Calculated properties

a missing oxygen atom near the interface of o-HfO2(100) on a-SiO2 (5.7 Å deep in the a-SiO2 layer measured from interface 1, bonded to 2 Si) was studied in r²SCAN (remark: one site in one model; shallow levels aren't counted; includes a wider rearrangement of the stack), where its favored charge state at E_F = E_V of orthorhombic HfO2 equals 2 e and its lowest-energy charge state with the Fermi level at the conduction-band minimum of orthorhombic HfO2 equals -2 e.